Simulation summary

A neutral O vacancy (site 2 of 4) in VTaO4 in C2/m (36-atom cell) was studied in DFT-r2SCAN, where its M_tot per cell equals 14 Bohr magnetons and its largest single-site spin moment (m_max) equals 1.899 Bohr magnetons.